First-principles data

| formula | space group | theory | volume [Å³ per atom] |
|---|---|---|---|
| Al1 Cu2 Ti3 | Pmmn | r²SCAN | 14.9 |